Simulation summary

compound, symmetry, theory, remark, result
Mg₂ScWO₆, P1, r2SCAN+U and HSE06, signs depend on the cell's orientation, piezoelectric coefficient d31 0.1 pC/N; piezoelectric coefficient d32 -1.4 pC/N; piezoelectric coefficient d33 0.4 pC/N; piezoelectric coefficient d34 1.2 pC/N; piezoelectric coefficient d35 3.4 pC/N; piezoelectric coefficient d36 -3.2 pC/N
Ag₂HgGeTe₃S, Cm, r2SCAN+rVV10 and r2SCAN, signs depend on the cell's orientation, piezoelectric coefficient d31 -9.9 pC/N; piezoelectric coefficient d32 -4.1 pC/N; piezoelectric coefficient d33 12.2 pC/N; piezoelectric coefficient d35 -5.5 pC/N
FeTiO3, P1, r2SCAN+U and HSE06, signs depend on the cell's orientation, piezoelectric coefficient d11 1.0 pC/N; piezoelectric coefficient d12 -0.8 pC/N; piezoelectric coefficient d13 0.4 pC/N; piezoelectric coefficient d14 1.5 pC/N; piezoelectric coefficient d15 -2.5 pC/N; piezoelectric coefficient d16 1.3 pC/N
AgCuF₆, P312, r2SCAN and HSE06, signs depend on the cell's orientation, piezoelectric coefficient d14 0.3 pC/N; piezoelectric coefficient d22 -0.9 pC/N
Na₁₀EuSn₁₂, I4̄3m, r2SCAN and PBEsol+U, signs depend on the cell's orientation, piezoelectric coefficient d14 -9.8 pC/N
La3SiO2N3, Fmm2, r²SCAN, signs depend on the cell's orientation, piezoelectric coefficient d15 0.8 pC/N; piezoelectric coefficient d24 -19.4 pC/N; piezoelectric coefficient d31 -0.2 pC/N; piezoelectric coefficient d32 -0.3 pC/N; piezoelectric coefficient d33 -8.6 pC/N
SeS, P1, r2SCAN+rVV10 and r2SCAN, signs depend on the cell's orientation, piezoelectric coefficient d31 2.1 pC/N; piezoelectric coefficient d32 -2.4 pC/N; piezoelectric coefficient d33 0.0 pC/N; piezoelectric coefficient d34 -5.0 pC/N; piezoelectric coefficient d35 -10.4 pC/N; piezoelectric coefficient d36 11.1 pC/N
Ba₂TiOF₆, Cc, r²SCAN, signs depend on the cell's orientation, piezoelectric coefficient d31 -0.6 pC/N; piezoelectric coefficient d32 -3.5 pC/N; piezoelectric coefficient d33 6.9 pC/N; piezoelectric coefficient d35 -8.9 pC/N